DFT results

crystal; symmetry; case; method; density of states N(E) averaged over approximately E_F ± 0.2 eV [states/eV per atom]; strain energy per atom [meV/atom]; mean in-plane stress (negative in compression) [GPa]
HfZr3C3N; R3m; -0.8% (11-20) biaxial strain; GGA-PBEsol; 0.156; 2.850; -4.497